DFT results

DFT-PBEsol run on Hf₆C₅ in C2/m, (001) in-plane biaxial strain of +1.6% finished: maximum first-shell Hf–neighbour separation r_max = 2.361 angstrom, lattice strain perpendicular to the (001) planes = -0.841 %
DFT-PBE run on HfZrO4 in Pc, -0.5% uniaxial strain along [001] finished: maximum first-shell Hf–neighbour separation r_max = 2.258 angstrom, average lateral strain = 0.111 %
PBE+D3(BJ) run on MoHfS₄ in Pm, (001) in-plane biaxial strain of +1% finished: maximum first-shell Hf–neighbour separation r_max = 2.580 angstrom, lattice strain perpendicular to the (001) planes = -0.517 %
DFT-PBEsol run on ZrHf₃ in Pmm2, (010) in-plane biaxial strain of +2.4% finished: maximum first-shell Hf–neighbour separation r_max = 3.256 angstrom, lattice strain perpendicular to the (010) planes = -1.718 %
DFT-PBEsol run on HfMoSi in Pnma finished: maximum first-shell Hf–neighbour separation r_max = 3.052 angstrom
DFT-PBE run on Hf₃W₄Si₅ in Cm, (001) in-plane biaxial strain of +0.75% finished: maximum first-shell Hf–neighbour separation r_max = 3.600 angstrom, lattice strain perpendicular to the (001) planes = -0.595 %
PBE+D3(BJ) run on SnHfS₂Se₂ in Pm, -1% [001] uniaxial strain finished: maximum first-shell Hf–neighbour separation r_max = 2.735 angstrom, average lateral strain = 0.258 %
DFT (LDA) run on Hf5Nb3 in Pm, at 20 GPa finished: maximum first-shell Hf–neighbour separation r_max = 3.037 angstrom, volumetric strain = -11.37 %
DFT-PBE run on Ti₅Hf₃N₈ in Pmmm, -0.8% [100] uniaxial strain finished: maximum first-shell Hf–neighbour separation r_max = 2.227 angstrom, average lateral strain = 0.133 %
DFT-PBEsol run on HfGeSi2O8 in Imm2, at 5 GPa finished: maximum first-shell Hf–neighbour separation r_max = 2.034 angstrom, volumetric strain = -1.959 %
DFT-PBEsol run on Ti₈Hf in Amm2, (001) in-plane biaxial strain of +1% finished: maximum first-shell Hf–neighbour separation r_max = 3.046 angstrom, lattice strain perpendicular to the (001) planes = -0.701 %
DFT-PBEsol run on ZrHfSr₂N₄ in C2/m, +1.5% [100] uniaxial strain finished: maximum first-shell Hf–neighbour separation r_max = 2.249 angstrom, average lateral strain = -0.272 %
DFT-PBEsol run on TiHf₃B₄ in Cmmm finished: maximum first-shell Hf–neighbour separation r_max = 2.430 angstrom
DFT-PBE run on HfSiO₄ in Ima2, +0.5% [100] uniaxial strain finished: maximum first-shell Hf–neighbour separation r_max = 1.953 angstrom, average lateral strain = -0.148 %
DFT-r2SCAN run on ZrHf₃O₈ in Cmmm, at 15 GPa finished: maximum first-shell Hf–neighbour separation r_max = 2.152 angstrom, volumetric strain = -4.830 %
DFT-PBE run on Hf3MoN2 in Amm2, +3.6% uniaxial strain along [001] finished: maximum first-shell Hf–neighbour separation r_max = 2.252 angstrom, average lateral strain = -0.833 %
PBE+D3(BJ) run on Hf2P3I3 in Pm, +0.8% biaxial strain in the (001) plane finished: maximum first-shell Hf–neighbour separation r_max = 2.567 angstrom, lattice strain perpendicular to the (001) planes = -0.651 %
DFT-PBEsol run on TiHfPb₂O₆ in Pmm2 finished: maximum first-shell Hf–neighbour separation r_max = 2.213 angstrom
DFT-PBE run on Hf₃N₂O₃ in Cmcm finished: maximum first-shell Hf–neighbour separation r_max = 2.320 angstrom
DFT-PBEsol run on Ti₃HfSi₄ in Pmmm, (010) in-plane biaxial strain of -1% finished: maximum first-shell Hf–neighbour separation r_max = 2.891 angstrom, lattice strain perpendicular to the (010) planes = 1.156 %
DFT-PBEsol run on HfTi in Pmm2 finished: maximum first-shell Hf–neighbour separation r_max = 3.200 angstrom
DFT-r2SCAN run on Nb₂ZrHfO₈ in Amm2, (001) in-plane biaxial strain of -2% finished: maximum first-shell Hf–neighbour separation r_max = 2.352 angstrom, lattice strain perpendicular to the (001) planes = 1.162 %
DFT-PBEsol run on HfTiCrN₃ in Imm2, (001) in-plane biaxial strain of -1% finished: maximum first-shell Hf–neighbour separation r_max = 2.208 angstrom, lattice strain perpendicular to the (001) planes = 0.797 %
DFT-PBEsol run on ZrHf₃C₄ in Cmmm, +3% [100] uniaxial strain finished: maximum first-shell Hf–neighbour separation r_max = 2.338 angstrom, average lateral strain = -0.606 %
DFT-PBE run on Hf2WTiO8 in C2/m, +0.8% biaxial strain in the (010) plane finished: maximum first-shell Hf–neighbour separation r_max = 2.124 angstrom, lattice strain perpendicular to the (010) planes = -0.610 %
DFT (LDA) run on Hf2ZrTiN4 in Cm, -1.5% biaxial strain in the (001) plane finished: maximum first-shell Hf–neighbour separation r_max = 2.259 angstrom, lattice strain perpendicular to the (001) planes = 1.094 %
DFT-PBE run on WHfO₅ in Pmn2₁, (010) in-plane biaxial strain of -1% finished: maximum first-shell Hf–neighbour separation r_max = 2.086 angstrom, lattice strain perpendicular to the (010) planes = 0.496 %
DFT-r2SCAN run on Ti₂ZrHfO₈ in C222 finished: maximum first-shell Hf–neighbour separation r_max = 2.147 angstrom
r2SCAN+D3(BJ) run on Ta₂ZrHfTe₈ in P2/m, -2.4% [010] uniaxial strain finished: maximum first-shell Hf–neighbour separation r_max = 2.859 angstrom, average lateral strain = 0.548 %
DFT-r2SCAN run on VTi₃HfN₅ in Cm, (100) in-plane biaxial strain of +2% finished: maximum first-shell Hf–neighbour separation r_max = 2.223 angstrom, lattice strain perpendicular to the (100) planes = -1.290 %
DFT-PBE run on HfSnO4 in Cmmm finished: maximum first-shell Hf–neighbour separation r_max = 2.102 angstrom
DFT-PBE run on HfZr2TiSi4 in Pm, +1% uniaxial strain along [001] finished: maximum first-shell Hf–neighbour separation r_max = 2.904 angstrom, average lateral strain = -0.216 %